freestanding (-111)-oriented monoclinic HfO2 (P21/c) thin film with a thickness of 6 cation layers, bare slab, 2 Nd_Hf + 1 V_O per 44 Å² cell, Nd in the topmost cation layer | r2SCAN+rVV10 (remark: this method missed its lab check) | segregation energy from the film's middle (negative if favorable) -1.491 eV per Nd